DFT results

am-Al2O3 with a surface OH concentration of 7.2 per nm², surface Al atom (bonded to 4 O, and to O of the adsorbate; 1.8 Å below the adsorbate-free surface's top heavy atom) beside reacted MeSO3H (split into CH3O3S (on Al) and H (on O)), at a coverage of 0.90/nm² by PBEsol ΔSCF on r2SCAN+rVV10 geometries (remark: its lab check passed, but had no case like this; one small patch, and a learned potential made the glass; the surface is metastable, as it has a lower form; other products may be lower) -> ΔE_B(Al 2p3/2) relative to the substrate line 0.53 eV